First-principles data

crystal & case & theory & remark & result \\
\hline
gas-phase reaction NbCl5(C2H4)⁻ → NbCl4(C2H4) + Cl⁻ & - & ωB97M-V//ωB97X-D3(BJ) & not checked against measurements & dissociation energy (T = 0 K) 2.52 eV \\
amorphous-phase GeSe2 & reaction Ge-Se + HF → Ge-F + H-Se of one molecule with one Ge-Se bond, for cleavage of one 2.56 Å bond selected for a low transition-state energy, where the attacked Ge has 2 Se neighbors and the departing Se has 2 Ge neighbors, with an Ge–Se–Ge angle of 111° & transition-state theory on r²SCAN+rVV10 & not checked against measurements; a learned potential made the glass; other bonds change too; no tunnelling or back reaction & log10 of the attempt frequency in s⁻¹ at 900 °C, including the zero-point energy factor 12.5 \\